Simulation summary

compound & case & method & remark & result \\
\hline
a-SiO$_2$ with a surface OH coverage of 4.1 per nm² & reaction O-H* + Hf(NMe2)4 → O-Hf(NMe2)3* + HNMe2 (Hf(NMe2)4 = tetrakis(dimethylamido)hafnium) at a full inhibitor layer of 2,2,6,6-tetramethyl-3,5-heptanedione (enol) (bound by Hthd + OH* → C11H19O2* + H2O; 1.4 per nm²), less one molecule per cell,, 1.45 nm² cell, gas at 10 Pa & transition-state theory on rev-vdW-DF2//r2SCAN+rVV10 & not checked against measurements; from a constrained structure, not a true saddle; one patch of a glass that a learned potential made; other bonds change too; the slab has a lower form; with estimated vibrations & log10 of net reaction events per site per second at 150 °C, disregarding competing reactions 3.6; log10 of net reaction events per site per second at 250 °C, disregarding competing reactions 2.0; log10 of net reaction events per site per second at 350 °C, disregarding competing reactions 0.8 \\
a-Al$_2$O$_3$ with a surface OH coverage of 7.2 per nm² & reaction OH* + tBuCOOH → O2CtBu* + H2O (tBuCOOH = pivalic acid), 1.11 nm² cell, gas at 10 Pa & transition-state theory on rev-vdW-DF2//r2SCAN+rVV10 & this method missed its lab check on sticking probabilities; includes a surface proton's move; one patch of a glass that a learned potential made; other bonds change too; the slab has a lower form; with estimated vibrations & log10 of net reaction events per site per second at 150 °C, disregarding competing reactions 1.6; log10 of net reaction events per site per second at 250 °C, disregarding competing reactions 3.3; log10 of net reaction events per site per second at 350 °C, disregarding competing reactions 3.1; log10 of net reaction events per site per second at 450 °C, disregarding competing reactions 2.9 \\
bare Ru(0001) & reaction Hacac → C5H7O2* + H* (by C-H scission; Hacac = acetylacetone (enol)), 1.01 nm² cell, gas at 10 Pa & transition-state theory on rev-vdW-DF2//r2SCAN+rVV10 & this method missed its lab check on sticking probabilities & log10 of net reaction events per site per second at 150 °C, disregarding competing reactions 4.4; log10 of net reaction events per site per second at 250 °C, disregarding competing reactions 4.4; log10 of net reaction events per site per second at 350 °C, disregarding competing reactions 4.3; log10 of net reaction events per site per second at 450 °C, disregarding competing reactions 4.3 \\
bare tungsten(110) & reaction MoCl5 → MoCl4* + Cl* at a full inhibitor layer of dichlorodimethylsilane (bound by SiMe2Cl2 → SiC2H6* + 2 Cl*; 2.0 per nm²), less one molecule per cell,, 1.48 nm² cell, gas at 10 Pa & transition-state theory on rev-vdW-DF2//r2SCAN+rVV10 & not checked against measurements; from a constrained structure, not a true saddle; the inhibitors move aside, over an unknown barrier; the product can fall back, so it assumes a further step that takes 1 s; with estimated vibrations & log10 of net reaction events per site per second at 250 °C, disregarding competing reactions -2.2; log10 of net reaction events per site per second at 400 °C, disregarding competing reactions -1.5; log10 of net reaction events per site per second at 550 °C, disregarding competing reactions -1.0 \\
pristine TiN(100) & reaction Mo(C6H6)2 → C12H11Mo* + H* (by C-H scission, on the surface's metal atoms) at a full inhibitor layer of bis(dimethylamino)dimethylsilane (bound by SiMe2(NMe2)2 → SiC4H12N* + C2H6N*; 1.1 per nm²), less one molecule per cell,, 1.78 nm² cell, gas at 10 Pa & transition-state theory on r2SCAN+rVV10 & not checked against measurements; a structure isn't fully relaxed; assumes that the H is carried off; its electronic state is in doubt; with estimated vibrations & log10 of net reaction events per site per second at 150 °C, disregarding competing reactions -6.6; log10 of net reaction events per site per second at 250 °C, disregarding competing reactions -5.3; log10 of net reaction events per site per second at 350 °C, disregarding competing reactions -4.4 \\
bare molybdenum(110) & reaction MoCl5 → MoCl4* + Cl* at a full inhibitor layer of 3-hexyne (bound by hexyne → C6H9* + ½ H2; 3.3 per nm²), less one molecule per cell,, 1.54 nm² cell, gas at 10 Pa & transition-state theory on rev-vdW-DF2//r2SCAN+rVV10 & not checked against measurements; an unconfirmed saddle; other bonds change too; the product can fall back, so it assumes a further step that takes 1 s; with estimated vibrations & log10 of net reaction events per site per second at 250 °C, disregarding competing reactions 3.8; log10 of net reaction events per site per second at 400 °C, disregarding competing reactions 3.1; log10 of net reaction events per site per second at 550 °C, disregarding competing reactions 2.5 \\
amorphous Si$_3$N$_4$ surface with 4.3 NH$_2$ nm⁻² and 4.3 NH nm⁻² & reaction N-H* + Hf(MeCp)2Me(OMe) → N-Hf(MeCp)2Me* + MeOH (Hf(MeCp)2Me(OMe) = methoxo(methyl)bis(methylcyclopentadienyl)hafnium) at a full inhibitor layer of acetic acid (bound by AcOH + NH2* → C2H3O2* + NH3; 4.3 per nm²), less one molecule per cell,, 1.16 nm² cell, gas at 10 Pa & transition-state theory on rev-vdW-DF2//r2SCAN+rVV10 & not checked against measurements; a spectator ligand has slipped on or left its metal; its edge-sharing tetrahedra may be unusually reactive; one patch of a glass that a learned potential made; the slab has a lower form; with estimated vibrations & log10 of net reaction events per site per second at 150 °C, disregarding competing reactions -24.1; log10 of net reaction events per site per second at 250 °C, disregarding competing reactions -20.5; log10 of net reaction events per site per second at 350 °C, disregarding competing reactions -18.0 \\
bare copper(100) & reaction HfCl4 → HfCl3* + Cl* at a full inhibitor layer of aniline (bound by aniline → C6H6N* + ½ H2; 3.9 per nm²), 1.01 nm² cell, gas at 10 Pa & transition-state theory on r2SCAN+rVV10 & not checked against measurements; the inhibitors move aside, over an unknown barrier; the product can fall back, so it assumes a further step that takes 1 s; the top may be a constrained point on the way into the layer; with estimated vibrations & log10 of net reaction events per site per second at 150 °C, disregarding competing reactions -6.4; log10 of net reaction events per site per second at 250 °C, disregarding competing reactions -7.5; log10 of net reaction events per site per second at 350 °C, disregarding competing reactions -8.2 \\
a-HfO$_2$ with a surface OH coverage of 6.7 per nm² & reaction O-H* + HfCpCl3 → O-Hf(C5H5)Cl2* + HCl (HfCpCl3 = trichloro(cyclopentadienyl)hafnium) at a full inhibitor layer of bis(dimethylamino)dimethylsilane (bound by SiMe2(NMe2)2 + H* → SiC4H12N* + C2H7N; 1.7 per nm²), 1.19 nm² cell, gas at 10 Pa & transition-state theory on rev-vdW-DF2//r2SCAN+rVV10 & not checked against measurements; from a constrained structure, not a true saddle; one patch of a glass that a learned potential made; with estimated vibrations & log10 of net reaction events per site per second at 150 °C, disregarding competing reactions -10.5; log10 of net reaction events per site per second at 250 °C, disregarding competing reactions -8.4; log10 of net reaction events per site per second at 350 °C, disregarding competing reactions -7.0 \\